Calculated properties

When Ba2ZnBiSb in Cmc21 is calculated with vdW-DF-cx (remark: doubtful: it includes the strain energy of another functional's geometry), the alloy formation enthalpy from the Cmc21 parent compounds Ba$_{2}$ZnBi$_{2}$ and Ba$_{2}$ZnSb$_{2}$ is -1.290 meV/atom.